ordered InAs0.5P0.5 (P4/mmm)
functional: DFT-LDA
near-Fermi-level density of states (DOS, window half-width ≈ 0.2 eV): 0.602 states/eV per atom